Computed values

## orthorhombic AgTeTl (space group Pnma)
HSE results
calculated bandgap energy: 1.08 eV